Calculations on K2LiCoF6 [Immm] with r2SCAN+U yield an elastic tensor component C44 of 40.3 GPa, an elastic tensor component C55 of 37.8 GPa and an elastic tensor component C66 of 7.7 GPa. With r2SCAN+U, we obtain for NaMoO(P₂O₇) [P2₁2₁2₁] an elastic tensor component C11 of 110 GPa, an elastic tensor component C12 of 23.9 GPa, an elastic tensor component C13 of 36.0 GPa, an elastic tensor component C22 of 32.5 GPa, an elastic tensor component C23 of 13.1 GPa and an elastic tensor component C33 of 67.5 GPa. Calculations on Hf₄V₃Mn₅ [Amm2] with r2SCAN meta-GGA yield an elastic tensor component C11 of 211 GPa, an elastic tensor component C12 of 44.6 GPa, an elastic tensor component C13 of 64.1 GPa, an elastic tensor component C22 of 248 GPa, an elastic tensor component C23 of 49.3 GPa and an elastic tensor component C33 of 218 GPa. Calculations on Y₁₀RuAl₃ [P6₃/mmc] with r2SCAN meta-GGA yield an elastic tensor component C11 of 79.1 GPa, an elastic tensor component C12 of 40.6 GPa, an elastic tensor component C13 of 38.0 GPa, an elastic tensor component C33 of 98.6 GPa and an elastic tensor component C44 of 33.2 GPa.